First-principles data

Within r2SCAN, Hg3ZnTe4 (space group Amm2) is found to have a cell parameter a of 4.557 Å, a unit cell dimension b of 9.140 Å and a lattice constant c of 12.94 Å.
the Ti-Zn-Al compound Ti3ZnAl (space group C2/c) was studied in HISS, where its density of states within about 0.4 eV of the Fermi energy equals 0.610 states/eV per atom.